First-principles data

compound; space group; functional; mass density ρ within the random phase approximation (RPA) [g/cm^3]
orthorhombic aluminum tetraoxycarbide; Cmc21, orthorhombic; derived from the RPA on the volume (on r2SCAN's orbitals); 2.705